First-principles data

Hg3MgSe2Te2 (Cmm2) was studied in mBJ, where its median energy of the optical transitions equals 3.781 eV.

PbZr3C (Cmcm) (-1.6% (010) biaxial strain) was studied in DFT (r2SCAN), where its longest distance from C to its first shell of neighbours equals 2.318 Å and its strain normal to the (010) plane equals 2.753 %.

Ge3Sn8C (P3m1) (-3% (0001) biaxial strain) was studied in AM05, where its density of states within about 0.4 eV of the Fermi level equals 0.178 states/eV per atom.

Ni4PtCoPd6 (Amm2) was studied in DFT (PBEsol), where its density of states within about 0.4 eV of the Fermi level equals 1.431 states/eV per atom, its spin polarisation near the Fermi level equals -53.57 % and its largest spin moment on one atom equals 2.045 μB.

Within CHGNet 0.3.0 (machine-learned potential), WRu4Co3 (Cmm2) (at 1.5 GPa) is found to have a volume of 13.0 Å³/atom.

Within DFT (r2SCAN), CuPtWNb (Pmm2) is found to have a volume of 15.0 Å³/atom.

Within DFT (PBEsol), ZnCoSr2O2S2 (P3m1) is found to have a volume of 18.2 Å³/atom.

Within rev-vdW-DF2, WReS4 (R3m) (remark: doubtful: the average over energy may be far from the value at the Fermi level itself, and can even change the other way) is found to have a density of states within about 0.2 eV of the Fermi level of 0.675 states/eV per atom.

Cu5Ag (P-3m1) was studied in EAM (force field), where its volume equals 13.0 Å³/atom.

Within mBEEF, Bi2Al2Au5Co (P3m1) (remark: doubtful: it includes the strain energy of another functional's geometry) is found to have a formation energy of -0.11 eV/atom.

IAtCl2 (P-1) was studied in HSE06+D3, where its computed smallest direct gap equals 1.507 eV.

InZnAgPd (F-43m) was studied in hybrid DFT (HSE06) (remark: without LO-TO splitting), where its highest zone-center phonon equals 151 cm-1.